Simulation summary

| formula | symmetry | theory | result |
|---|---|---|---|
| Ca2Pd4P3 | I-4m2 | r2SCAN | average Bader volume per Ca atom 13.1 Å3; average Bader volume per Pd atom 20.1 Å3; average Bader volume per P atom 18.2 Å3 |
| rhombohedral Ni2Fe3W(PO4)6 | R3, rhombohedral | r2SCAN+U | average Bader volume per Ni atom 10.4 Å3; average Bader volume per Fe atom 7.4 Å3; average Bader volume per W atom 9.8 Å3; average Bader volume per P atom 2.8 Å3; average Bader volume per O atom 15.0 Å3 |
| tetragonal LaCu2Ge2 | P4/nmm, tetragonal | r2SCAN | average Bader volume per La atom 21.4 Å3; average Bader volume per Cu atom 14.8 Å3; average Bader volume per Ge atom 19.7 Å3 |
| Sr2CoPdO5 | Cmc21 | r2SCAN+U | average Bader volume per Sr atom 15.4 Å3; average Bader volume per Co atom 10.5 Å3; average Bader volume per Pd atom 12.0 Å3; average Bader volume per O atom 12.7 Å3 |
| orthorhombic CaSe2O5 | Pbca, orthorhombic | r2SCAN | average Bader volume per Ca atom 12.1 Å3; average Bader volume per Se atom 15.0 Å3; average Bader volume per O atom 15.8 Å3 |
| Rb3BrCl6 | Pbam | r2SCAN+rVV10 | average Bader volume per Rb atom 27.6 Å3; average Bader volume per Br atom 24.0 Å3; average Bader volume per Cl atom 32.4 Å3 |
| hexagonal Sc2MnFe3 | P63/mmc, hexagonal | r2SCAN | average Bader volume per Sc atom 11.3 Å3; average Bader volume per Mn atom 16.1 Å3; average Bader volume per Fe atom 17.0 Å3 |
| orthorhombic SrSn2Se4 | Pnma, orthorhombic | r2SCAN+rVV10 | average Bader volume per Sr atom 20.2 Å3; average Bader volume per Sn atom 23.1 Å3; average Bader volume per Se atom 40.3 Å3 |
| triclinic RbRuHCl6 | P-1, triclinic | r2SCAN+rVV10 | average Bader volume per Rb atom 27.7 Å3; average Bader volume per Ru atom 12.4 Å3; average Bader volume per H atom 2.4 Å3; average Bader volume per Cl atom 27.8 Å3 |
| monoclinic Mg3BiSb | P21/m, monoclinic | r2SCAN+rVV10 | average Bader volume per Mg atom 8.2 Å3; average Bader volume per Bi atom 63.9 Å3; average Bader volume per Sb atom 59.3 Å3 |
| trigonal ordered Mg0.2Hg0.8Te | P3m1, trigonal | r2SCAN+rVV10 | average Bader volume per Mg atom 7.7 Å3; average Bader volume per Hg atom 29.7 Å3; average Bader volume per Te atom 43.5 Å3 |
| triclinic Mg2Pd8Pt3 | P-1, triclinic | r2SCAN | average Bader volume per Mg atom 5.2 Å3; average Bader volume per Pd atom 16.5 Å3; average Bader volume per Pt atom 18.1 Å3 |
| orthorhombic KHf2N3 | Cmcm, orthorhombic | r2SCAN | average Bader volume per K atom 17.4 Å3; average Bader volume per Hf atom 12.1 Å3; average Bader volume per N atom 17.4 Å3 |
| triclinic LuSc3(BO3)4 | P-1, triclinic | r2SCAN | average Bader volume per Lu atom 11.6 Å3; average Bader volume per Sc atom 8.5 Å3; average Bader volume per B atom 1.5 Å3; average Bader volume per O atom 13.6 Å3 |
| C10H8BrN | P21/c | r2SCAN+rVV10 | average Bader volume per C atom 10.5 Å3; average Bader volume per H atom 5.9 Å3; average Bader volume per N atom 14.8 Å3; average Bader volume per Br atom 34.2 Å3 |
| tetragonal Sr2Cu3O4Br2 | I4/mmm, tetragonal | r2SCAN+U | average Bader volume per Sr atom 17.7 Å3; average Bader volume per Cu atom 12.0 Å3; average Bader volume per O atom 13.4 Å3; average Bader volume per Br atom 38.3 Å3 |
| monoclinic Ta2Nb4Si3C3 | C2/c, monoclinic | r2SCAN | average Bader volume per Ta atom 12.9 Å3; average Bader volume per Nb atom 12.8 Å3; average Bader volume per Si atom 18.3 Å3; average Bader volume per C atom 11.4 Å3 |
| orthorhombic Nb10Si3B3 | Fmm2, orthorhombic | r2SCAN | average Bader volume per Nb atom 14.8 Å3; average Bader volume per Si atom 17.5 Å3; average Bader volume per B atom 11.7 Å3 |
| tetragonal La2Ir3AgAs4 | P-4m2, tetragonal | r2SCAN | average Bader volume per La atom 20.9 Å3; average Bader volume per Ir atom 21.3 Å3; average Bader volume per Ag atom 17.5 Å3; average Bader volume per As atom 17.6 Å3 |
| BaSb2S4 | Cc | r2SCAN+rVV10 | average Bader volume per Ba atom 26.8 Å3; average Bader volume per Sb atom 23.1 Å3; average Bader volume per S atom 30.0 Å3 |
| hexagonal NiAl6Ge2 | P-62m, hexagonal | r2SCAN | average Bader volume per Ni atom 29.5 Å3; average Bader volume per Al atom 9.5 Å3; average Bader volume per Ge atom 28.1 Å3 |
| monoclinic Cs2NpPu2S6 | C2/m, monoclinic | r2SCAN+rVV10 | average Bader volume per Cs atom 38.0 Å3; average Bader volume per Np atom 19.5 Å3; average Bader volume per Pu atom 20.6 Å3; average Bader volume per S atom 32.9 Å3 |
| monoclinic CsYFeS3 | P21/m, monoclinic | r2SCAN+rVV10 | average Bader volume per Cs atom 36.4 Å3; average Bader volume per Y atom 14.3 Å3; average Bader volume per Fe atom 12.4 Å3; average Bader volume per S atom 31.9 Å3 |
| monoclinic Sr5Pd4 | C2/m, monoclinic | r2SCAN | average Bader volume per Sr atom 23.6 Å3; average Bader volume per Pd atom 38.3 Å3 |